First-principles data

gas-phase dissociative electron attachment e⁻ + MnCp(CO)2(OH2) → MnCp(CO)(OH2)⁻ (as loosely held pieces) + CO by B2GP-PLYP-D3(BJ)//ωB97X-D3(BJ) (remark: not checked against measurements; the double hybrid and the other functionals disagree) => Eth (thermochemical, 0 K) 1.95 eV
gas-phase DEA channel BBr3(thf) + e⁻ → Br⁻ + BBr2(thf), thf: tetrahydrofuran by CCSD(T)//ωB97X-D3(BJ) (remark: not checked against measurements) => Eth (thermochemical, 0 K) 0.87 eV
gas-phase dissociative ionization e⁻ + Ga(NMe2)3 → Ga(NMe2)2 + NMe2⁺ (rearranged) + 2 e⁻ by r2SCAN-D4//ωB97X-D3(BJ) (remark: not checked against measurements) => Eth (thermochemical, 0 K) 8.83 eV
the gas-phase dissociative electron attachment e⁻ + Se(NEt2)(OH) → Se(NEt2)⁻ + OH by B2GP-PLYP-D3(BJ)//ωB97X-D3(BJ) (remark: not checked against measurements) => Eth (thermochemical, 0 K) 1.07 eV
gas-phase dissociative electron attachment e⁻ + Te(NH2)(OtBu) → Te(NH2) + OtBu⁻ by r2SCAN-D4//ωB97X-D3(BJ) (remark: not checked against measurements) => Eth (thermochemical, 0 K) 0.50 eV
gas-phase ion-pair formation e⁻ + NiH(dmamp) → NiH⁻ + dmamp⁺ (rearranged) + e⁻, dmamp: 1-dimethylamino-2-methyl-2-propoxo by ωB97M-V//ωB97X-D3(BJ) (remark: not checked against measurements; a ground state's spin is unsure) => Eth (thermochemical, 0 K) 7.91 eV
gas-phase dissociative ionization e⁻ + V(NMe2)3 → V(NMe2)2 + NMe2⁺ (rearranged) + 2 e⁻ by r2SCAN-D4//ωB97X-D3(BJ) (remark: not checked against measurements) => Eth (thermochemical, 0 K) 9.01 eV
gas-phase dissociative ionization e⁻ + HfI(NMe2)2 → HfI(NMe2) + NMe2⁺ (rearranged) + 2 e⁻ by B2GP-PLYP-D3(BJ)//ωB97X-D3(BJ) (remark: not checked against measurements) => Eth (thermochemical, 0 K) 9.74 eV